Computed values

Within GGA-PBEsol, Y2RhZn6 [#164] is found to have a formation energy of -0.4 eV/atom.
La2PdNiSb2 [P-6m2] was studied in GGA-PBEsol, where its formation energy equals -1.0 eV/atom.
SrPtGa3 [#63] was studied in r²SCAN, where its formation energy equals -0.8 eV/atom.
HfZrTaTe6 [Cm] was studied in r2SCAN+D3(BJ), where its formation energy equals -0.8 eV/atom.
Rb2MgClBr3 [#71] was studied in PET-OMAD-S (machine-learned potential), where its formation energy equals -1.8 eV/atom.
Zn8Te3Se5 [#8] was studied in PET-MAD-S 1.6+D3(BJ) (machine-learned potential), where its formation energy equals -0.6 eV/atom.
Ta4V5WC5 [#156] was studied in r2SCAN+D3(BJ)-ATM, where its formation energy equals -0.6 eV/atom.
Within rVV10, GaAlAsSb [#25] (remark: doubtful: it includes the strain energy of another functional's geometry) is found to have a formation energy of -0.3 eV/atom.
Within BEEF-vdW, SrCaAu2Zn2 [#164] (remark: doubtful: it includes the strain energy of another functional's geometry) is found to have a formation energy of -0.6 eV/atom.
Within optB88-vdW, RuPd2O6 [#162] is found to have a formation energy of -0.7 eV/atom.
Pt4Mg5Ga [#12] was studied in HSE, where its formation energy equals -0.8 eV/atom.
Ga2Al3AsSb4 [#8] was studied in PET-OMat-S (machine-learned potential), where its formation energy equals -0.2 eV/atom.
Within MS2, Ga2Al3Sb2P3 [#8] (remark: doubtful: it includes the strain energy of another functional's geometry) is found to have a formation energy of -0.4 eV/atom.
Within r²SCAN, InGaSb2 [#31] is found to have a formation energy of -0.2 eV/atom.
Within vdW-DF3-opt2, Ag4Zn [C2/m] (remark: doubtful: it includes the strain energy of another functional's geometry) is found to have a formation energy of 0.0 eV/atom.
Within TPSS, Ba2Sr4N3H3 [C2/m] (remark: doubtful: it includes the strain energy of another functional's geometry) is found to have a formation energy of -0.6 eV/atom.
Nb2W5C7 [#187] was studied in MACE-MPA-0 (machine-learned potential), where its formation energy equals -0.1 eV/atom.
SmScSi [I4/mmm] was studied in r²SCAN (remark: doubtful: it includes the strain energy of another functional's geometry), where its formation energy equals -0.6 eV/atom.
Within r2SCAN+SOC, Pt5Ge [#12] (remark: doubtful: it includes the strain energy of another functional's geometry) is found to have a formation energy of -0.2 eV/atom.
Within LDA, CuGa3AsPTe2 [#24] (remark: doubtful: it includes the strain energy of another functional's geometry) is found to have a formation energy of -0.2 eV/atom.
CaCu2Al [#166] was studied in PET-OMat-S (machine-learned potential), where its formation energy equals -0.3 eV/atom.
Within r2SCAN+rVV10, Mg3Sn5O8 [P4mm] is found to have a formation energy of -1.8 eV/atom.
Au4Ag4GaSn [#5] was studied in PET-MAD-S 1.6 (machine-learned potential), where its formation energy equals 0.0 eV/atom.
Within HSE, CsKNa2Se2 [#11] is found to have a formation energy of -1.2 eV/atom.